Simulation summary

With r2SCAN+rVV10, we obtain for MgAl2Te4 [P-42m] a quadrupole coupling size (Al) of 0.894 MHz, a highest NQR line (Al) of 0.261 MHz, a field gradient Vzz (Te) of -28.6 ×10²¹ V/m² and a field gradient's asymmetry (Te) of 0.67.

With r2SCAN+rVV10, we obtain for Y8InS4 [I4/m] a quadrupole coupling size (S) of 1.31 MHz and a highest NQR line (S) of 0.654 MHz.

Calculations on La3GeS2 [P-3m1] with r2SCAN+rVV10 yield a quadrupole coupling size (S) of 1.50 MHz and a highest NQR line (S) of 0.748 MHz.

With DFT-r2SCAN, we obtain for BCT-ZnO a quadrupole coupling size (O) of 0.839 MHz and a highest NQR line (O) of 0.236 MHz.

Calculations on Ca2InGa2 [Cmmm] with DFT-r2SCAN yield a quadrupole coupling size (In) of 70.8 MHz, a highest NQR line (In) of 11.8 MHz, a field gradient Vzz (Ga) of -6.65 ×10²¹ V/m², a field gradient's asymmetry (Ga) of 0.96, a quadrupole coupling size (Ga) of 27.5 MHz and a highest NQR line (Ga) of 15.7 MHz.

Calculations on Zr3PdAu2Al3 [P-62m] with DFT-r2SCAN yield a quadrupole coupling size (Pd) of 67.7 MHz, a highest NQR line (Pd) of 20.3 MHz, a field gradient Vzz (Al) of 0.80 ×10²¹ V/m², a field gradient's asymmetry (Al) of 0.31, a quadrupole coupling size (Al) of 2.84 MHz and a highest NQR line (Al) of 0.836 MHz.

With DFT-r2SCAN, we obtain for distorted perovskite SrHfS3 a quadrupole coupling size (Hf) of 894 MHz and a highest NQR line (Hf) of 180 MHz.

Calculations on SrNiIrSn2 [I-4m2] with DFT-r2SCAN yield a quadrupole coupling size (Ni) of 16.6 MHz, a highest NQR line (Ni) of 8.28 MHz, a field gradient Vzz (Sn) of -11.6 ×10²¹ V/m² and a field gradient's asymmetry (Sn) of 0.81.

With DFT-r2SCAN, we obtain for LaGd2Mg3Pd2Au [Amm2] a quadrupole coupling size (Gd) of 133 MHz, a highest NQR line (Gd) of 68.4 MHz, a field gradient Vzz (Pd) of 9.97 ×10²¹ V/m², a field gradient's asymmetry (Pd) of 0.67, a quadrupole coupling size (Pd) of 159 MHz and a highest NQR line (Pd) of 44.5 MHz.

Calculations on LaMn4Al8 [I4/mmm] with DFT-r2SCAN yield a quadrupole coupling size (Mn) of 26.2 MHz and a highest NQR line (Mn) of 7.37 MHz.

With r2SCAN+U+rVV10, we obtain for Ni(BF4)2 [C2/c] a quadrupole coupling size (B) of 0.826 MHz and a highest NQR line (B) of 0.414 MHz.

With DFT-r2SCAN, we obtain for Mn2Ni3Zn [P4/mmm] a quadrupole coupling size (Zn) of 3.71 MHz and a highest NQR line (Zn) of 1.11 MHz.

With r2SCAN+U+rVV10, we obtain for Rb2NiAuBr6 [I4/mmm] a quadrupole coupling size (Ni) of 36.5 MHz and a highest NQR line (Ni) of 18.2 MHz.

With DFT-r2SCAN, we obtain for KCuFeS2 [I-4m2] a quadrupole coupling size (Cu) of 9.15 MHz, a highest NQR line (Cu) of 4.58 MHz, a field gradient Vzz (Fe) of -13.8 ×10²¹ V/m², a field gradient's asymmetry (Fe) of 0.12, a field gradient Vzz (S) of 3.07 ×10²¹ V/m² and a field gradient's asymmetry (S) of 0.22.

With DFT-r2SCAN, we obtain for La2MnIr4Ga3 [P-4m2] a quadrupole coupling size (Mn) of 9.12 MHz and a highest NQR line (Mn) of 2.74 MHz.

With DFT-r2SCAN, we obtain for BaSrAg4 [Immm] a quadrupole coupling size (Sr) of 2.99 MHz, a highest NQR line (Sr) of 0.476 MHz, a field gradient Vzz (Ag) of 8.79 ×10²¹ V/m² and a field gradient's asymmetry (Ag) of 0.05.